Calculated properties

Compound	Symmetry	System	Theory	Remark	Result
intermediate complex in the ligand exchange WOF4 + TiCl4 → WOClF3 + TiCl3F in the gas phase	-	singlet, with both the old and the new bonds	ωB97X-D3(BJ)	-	entropy relative to the separated reactants at 298 K and 1 bar -158.0 J/(mol K); net charge of the first reactant fragment from Hirshfeld population analysis -0.02 e
clean GaN(10-10) surface	-	etch step (*N)2(*NH)GaF → the surface without it + GaF(g) (GaF leaving; once the site has reacted with 1 HF), 0.99 nm² cell	r2SCAN+rVV10	not checked against measurements	reaction energy for infinitely separated products 6.49 eV; desorption energy E_des of the volatile product 2.90 eV
beta-Ga2O3	C2/m	Ca on Ga's site next to Li on Ga's site, charge -1, on the Ga site with 4 O at 1.84 to 1.87 Å and the Ga site with 6 O at 1.94 to 2.07 Å	r2SCAN meta-GGA	such values missed their lab check	initial-state O 1s core-level binding energy shift relative to the pristine crystal for an atom 1.4 Å from the defect center 1.14 eV; initial-state O 1s core-level binding energy shift relative to the pristine crystal for an atom 1.8 Å from the defect center -1.41 eV; initial-state O 1s core-level binding energy shift relative to the pristine crystal for an atom 2.4 Å from the defect center 1.41 eV; initial-state O 1s ΔBE referenced to the defect-free host (1 atom, distance to defect center 2.7 Å, algebraic minimum over 2 nonequivalent sites at that distance) -1.25 eV; O 1s BE(defective) − BE(pristine), initial state only, single atom, higher-valued of 2 kinds of site at 2.7 Å from the defect centre -1.16 eV; initial-state O 1s core-level binding energy shift relative to the pristine crystal for an atom 2.9 Å from the defect center -1.36 eV
Ni(CO)4 on Al-terminated NiAl(100)	-	-	optB88-vdW//rev-vdW-DF2	the same calculation in rev-vdW-DF2 missed its lab check; some starts fell apart, so it may be short-lived	surface binding energy of the adsorbate, Eb (negative if bound) -2.21 eV; E_f (vs. Ni(s), CH4(g), H2O(g), H2(g)) 5.56 eV
amorphous Si2N2O with 1.7 NH2, 3.4 OH and 3.4 NH per nm²	-	etch step (*O)Si(OH)3 + H2O(g) → *OH + Si(OH)4(g) (H2O breaking the last Si-O back bond, with a neighbouring group of the surface as the proton's relay; once the site has reacted with 2 H2O), at the Si that starts bonded to O at 1.62, O at 1.62, O at 1.63 and O at 1.63 Å, whose 1.62 Å bond breaks, 1.18 nm² cell	r2SCAN+rVV10	not checked against measurements; its edge-sharing tetrahedra may be unusually reactive; one patch of a glass that a learned potential made; one site of one small amorphous model; the surface is metastable, as it has a lower form	reaction energy from separated reactants to separated products 1.00 eV; energy of the adsorbed products relative to the separated reactants -0.23 eV; desorption energy E_des of the volatile product 1.23 eV
clean anatase TiO2(101)	-	I atom (bonded to Hf, and to Ti of the surface; one of 3 alike) of intact adsorbed HfI4, coverage 0.86 per nm²	PBEsol ΔSCF on r2SCAN+rVV10 geometries	not checked against measurements	I 3d5/2 binding energy shift relative to I bonded to Hf in gas-phase HfI4 -1.84 eV
amorphous Ga-Zn oxide (Ga:Zn = 5:1)	-	Ga atom (bonded to 5 O at 1.84 to 2.06 Å), defect-free, quenched sample 5	r2SCAN with semicore states	such values missed their lab check; a learned potential made the glass	C_Q (e²qQ/h) of ⁷¹Ga 10.2 MHz
Tm-doped monoclinic Hf0.5Zr0.5O2 (P21/c) with Tm on 12.5% of cation sites and charge-compensating vacancies on 3.12% of O sites	-	stress-free, one quasi-random Hf14Zr14Tm4O62 cell	HSE06 on r2SCAN+rVV10 geometries	not checked against measurements	energy relative to the polar orthorhombic Pca2_1 phase -41.4 meV per formula unit
Ge(100)-(2×1), with one Cl on each dimer atom, after replacing 1.6 Cl per nm² by F	-	removal of one surface atom as GeF(g), 1.28 nm² cell	HSE06//r2SCAN+rVV10	not checked against measurements; an upper bound	removal energy at the easiest site found, with any ligands taken from the surface 4.38 eV
amorphous InGaO_x (In/Ga = 1/2)	-	Ga atom (bonded to 4 O; 2.69 Å from the defect) at interstitial H (charge -1; as H on metal; nearest metals Ga at 1.6 Å, In at 2.5 Å, Ga at 2.7 Å, Ga at 2.8 Å and In at 3.5 Å)	r2SCAN meta-GGA	not checked against measurements; a learned potential made the glass; usually not the lowest form at this charge; includes a lasting rearrangement of the glass; without the cell's charged background, about 0.2 eV higher per unit of positive charge; with the core hole its sign may differ	Ga 1s BE shift (initial state only) vs. mean Ga BE of the defect-free film -0.08 eV; initial-state Ga 1s core-level binding energy shift relative to the same atom in the defect-free structure 0.21 eV
aqueous reaction of H2SO5 with Ge(GeH3)3-GeH3 (a model cluster for germanium) that oxidizes the Ge–Ge bond	-	3 further explicit waters, etchant at 1 mol/L, its parts already together, one-step oxidation	ωB97M-V/SMD//B3LYP-D4	this method missed its lab check	electronic energy of the pre-reaction complex with respect to the separated reactants -29.3 kJ/mol; electronic energy of the product complex relative to the isolated reactants -403.5 kJ/mol
reaction PH* → H* + P* on Al/Cu-terminated η2-CuAl(001) (axes b < c < a)	-	-	harmonic transition-state theory on RPBE//rev-vdW-DF2	-	log10 of the forward rate constant in s⁻¹ at 200 °C 7.4; log10 of the forward rate constant in s⁻¹ at 300 °C 8.4; log10 of the forward rate constant in s⁻¹ at 400 °C 9.1; log10 of the backward rate constant in site⁻¹ s⁻¹ at 300 °C and unit coverages 4.4
the reaction Rh(cyclo[CCH2CH2CHCHCH2CH2CH])(EtCp)* → Rh(EtCp)* + cyclo[CCH2CH2CHCHCH2CH2CH]* on Rh(100)	-	-	harmonic transition-state theory on optB88-vdW//rev-vdW-DF2	the same calculation in rev-vdW-DF2 missed its lab check on barriers; a much lower path may exist; DFT didn't follow the whole path; the saddle is mainly another motion than the bond's breaking	log10 of the backward rate constant in site⁻¹ s⁻¹ at 300 °C and unit coverages -3.2
polar orthorhombic (Pca21) Hf0.75Zr0.25O2 with Si on 6.25% of the cation sites	-	stress-free, one quasi-random Hf23Zr7Si2O64 cell, single domain, axis 1 the long one and 3 along the polarization as counted from fluorite	r2SCAN+rVV10	not checked against measurements	effective thin-film piezoelectric constant d33,f, clamped in plane, along c -5.59 pm/V
HfZrO4	Pc	Ta on Hf's site next to a vacancy of O, an ordered alloy, in its lowest form at each charge	HSE06 hybrid DFT	the supercell may bias an open shell's anisotropy; not checked against measurements	formation energy relative to the unstrained crystal at -1.5% hydrostatic volume strain, defect charge 0 -82 meV; formation energy relative to the unstrained crystal at +1.5% hydrostatic volume strain, defect charge 0 74 meV; formation enthalpy change of the defect in charge state 0 with -2% equibiaxial strain in the (001) plane -140 meV; formation enthalpy change of the defect in charge state 0 with +2% equibiaxial strain in the (001) plane 60 meV; formation energy relative to the unstrained crystal at -1% strain under [100] uniaxial stress, defect charge 0 -25 meV; formation energy relative to the unstrained crystal at +1% strain under [100] uniaxial stress, defect charge 0 16 meV
periodic bulk crystal of PdCl2	Pnnm	etch reaction PdCl2(s) + 2 CF3COOH(g) → Pd(CF3COO)2(g) + 2 HCl(g)	r2SCAN+rVV10	-	energy of the overall reaction per atom removed 2.60 eV
surface reaction Ru(cyclo[CH2CHCHCHCHCH])(ads) → Ru(ads) + cyclo[CH2CHCHCHCHCH](ads) on RuAl(110) (Al/Ru termination)	-	-	optB88-vdW//rev-vdW-DF2	this method puts whole depositions too far uphill; an adsorbate's ring lies on the surface, and has nearly left its metal	ΔE_rxn (species adsorbed separately) 0.38 eV
a-InGaZnO (In:Ga:Zn = 5:1:3)	-	O atom (bonded to 2 In and 2 Zn; 3.69 Å from the defect) at interstitial H (charge -1; as a hydroxyl; nearest metals Ga at 2.3 Å, Zn at 2.4 Å, In at 2.7 Å, Zn at 2.8 Å and In at 2.9 Å)	LAK on r2SCAN geometries	such values missed their lab check; a learned potential made the glass; it may ionize in a larger cell; metals trap two of the electrons, and in HSE06 such forms are almost never as stable as charge +1; includes a lasting rearrangement of the glass	electric quadrupole coupling constant C_Q of the O-17 nucleus 2.34 MHz
the aqueous reaction H2O + SnF3(OSi(OH)3) → Si(OH)4 + SnF3(OH)	-	undissociated molecules at 1 mol/L in pure water, no explicit solvent	ωB97M-V/SMD//B3LYP-D4	checked against only a few measurements	free-energy change ΔG from reactants to products at 25 °C -13.4 kJ/mol; ΔE_elec of reaction 8.1 kJ/mol
alpha-Al2O3	-	C–F defect pair (C_{O}–F_{O}), in its lowest form at each charge	DD-r2SCAN	the pair may not be bound; the spin is unsure; its two charges lie on unlike sites or axes; not checked against measurements	E(2+/1+) - E_VBM 3.45 eV; d(ET − EV)/dp, +2/+1 level -6 meV/GPa; pressure derivative of the (+2/+1) level depth below the conduction-band minimum 56 meV/GPa
OH-terminated m-ZrO2(-111) (4.5 bridging OH nm⁻²)	-	C atom (in C6H16HfN2; bonded to 2 H, N and C; one of 2 alike) of the adsorbed product of the step O-H* + O-Hf(NEtMe)3* → (O)2Hf(NEtMe)2* + HNEtMe (earlier: Hf(NEtMe)4 binds at O-H and loses NEtMe as HNEtMe), coverage 0.75 per nm²	PBEsol ΔSCF on r2SCAN+rVV10 geometries	its lab check passed, but had no case like this; the product may have lower forms	C 1s core ionization energy (relative to the vacuum level of the surface with no adsorbate, calibrated using one experimental peak) 290.07 eV
gaseous Ga(OMe)3	-	name: trimethoxogallium	G0W0@ωB97X-D3(BJ)//ωB97X-D3(BJ)	-	BE of occupied level 1 (levels counted from the highest, degeneracies grouped) 10.5 eV
the reaction H2* → 2 H* on Mo(321) precovered with 2.4 acac per nm²	-	1.67 nm² cell, acac: acetylacetonate	RPBE//rev-vdW-DF2	-	ETS − E(separately adsorbed products) 1.19 eV; energy of the activated complex relative to the reactant in the gas phase -0.05 eV
shorted MIM capacitor with a wurtzite Al0.67Sc0.33N(0001) dielectric and Mo(110) electrodes	-	8 cation planes thick, ordered alloy with zigzag chains of the rarer cation, bcc Mo strained to fit the film, single domain, with Ti in place of the metal of the electrode's first plane at its top interface, at the bottom electrode	spin-polarized r2SCAN+rVV10 on geometries relaxed without spin	the same calculation in r2SCAN+rVV10 missed its lab check; an interface reacted; includes any change in the interface's bonding	change in electron Schottky barrier height on polarization reversal (P away from minus toward the electrode) -0.42 eV
a-InGaZnO (In:Ga:Zn = 1:1:4)	-	O atom (bonded to 3 Zn; 3.49 Å from the defect) at interstitial H (charge -1; as a hydroxyl; nearest metals Zn at 2.3 Å, Zn at 2.5 Å, Zn at 2.5 Å, Zn at 2.6 Å and Ga at 2.9 Å)	r2SCAN meta-GGA	not checked against measurements; a learned potential made the glass; it may ionize in a larger cell; metals trap two of the electrons, and in HSE06 such forms are almost never as stable as charge +1; includes a lasting rearrangement of the glass; without the cell's charged background, about 0.2 eV higher per unit of positive charge; with the core hole its sign may differ	O 1s BE shift (initial state only) vs. mean O BE of the defect-free film -0.52 eV; initial-state O 1s core-level binding energy shift relative to the same atom in the defect-free structure -0.04 eV
tetragonal O3PbTi	No. 99	Pd atom occupying a Ti lattice site	DD-RSH-CAM	-	r_min(Pd–O), charge state q = -3 2.02 Å; Pd dopant offset from the lattice site at q = -3 1.00 Å; r_min(Pd–O), charge state q = -4 2.00 Å; Pd dopant offset from the lattice site at q = -4 1.10 Å
bare (0001)-oriented rhenium surface	-	ordered monolayer of the amine C8H19N (R-NH2 → RNH2*, R = octyl), 5.08 molecules per nm², 1 per cell	BEEF-vdW on rev-vdW-DF2 geometries	not checked against measurements	reaction energy per molecule relative to the uncoated surface and gas-phase molecules (negative = favorable) -0.97 eV; WF of the uncoated surface 5.22 eV
gas-phase formation of TiF3I and HI from TiF2I2 and HF by protonolysis	-	-	transition-state theory with Eckart tunneling on r2SCAN-D4//ωB97X-D3(BJ)	the same calculation in ωB97M-V missed its lab check on rates	log10(k∞/cm³ molecule⁻¹ s⁻¹) at 100 °C -14.7; log10(k∞/cm³ molecule⁻¹ s⁻¹) at 200 °C -14.4; log10(k∞/cm³ molecule⁻¹ s⁻¹) at 300 °C -14.1; log10(k∞/cm³ molecule⁻¹ s⁻¹) at 400 °C -13.8
amorphous InZnO_x (In/Zn = 5/1)	-	O atom (bonded to 4 In; 3.67 Å from the defect) at interstitial H (charge -1; as H on metal; nearest metals In at 1.7 Å, In at 1.8 Å, In at 2.7 Å, Zn at 3.4 Å and Zn at 3.6 Å)	HSE06 on r2SCAN geometries	such values missed their lab check; a learned potential made the glass; usually not the lowest form at this charge	electric quadrupole coupling constant C_Q of the O-17 nucleus -2.24 MHz
Si(100) 2×1 with both atoms of every dimer bearing one Cl	-	etch step (*Si)2SiCl2 + Br(g) → (*Si)SiBrCl2 + *Si• (Br• breaking the Si-Si back bond; once the site has reacted with 1 Cl2), 1.18 nm² cell	r2SCAN+rVV10	includes the strain of a crowded layer	r(Si-Br) at the TS, bond formed 3.02 Å; Si···Si separation in the transition state, a bond that is broken 2.47 Å; lower bound on the magnitude of the transition-state imaginary frequency 115 cm⁻¹
amorphous InGaO_x (In/Ga = 1/5)	-	O atom (bonded to 1 In and 3 Ga; 3.92 Å from the defect) at an O vacancy holding one H (charge -1; as H on metal; the missing O was bonded to 1 In and 2 Ga; nearest metals Ga at 1.7 Å, In at 1.9 Å, Ga at 2.1 Å, Ga at 3.1 Å and Ga at 3.6 Å)	LAK on r2SCAN geometries	such values missed their lab check; a learned potential made the glass; metals trap two of the electrons, and in HSE06 such forms are almost never as stable as charge +1	electric quadrupole coupling constant C_Q of the O-17 nucleus -2.20 MHz
SeZn	-	Zn vacancy defect, in its lowest form at each charge	r2SCAN meta-GGA	not checked against measurements	relaxation volume of the defect with charge 0 -0.4 Å^3; minimum dE_f/dε over defect orientations for biaxial tensile strain in the (001) plane, charge state 0 -33 meV/%; maximum dE_f/dε over defect orientations for biaxial tensile strain in the (001) plane, charge state 0 71 meV/%; minimum ∂E_form/∂ε over orientations, uniaxial tension along [110] with lateral relaxation, charge state 0 -17 meV/%; strain sensitivity of the defect formation energy under [110] uniaxial tensile stress, signed maximum over orientations (q = 0) 64 meV/%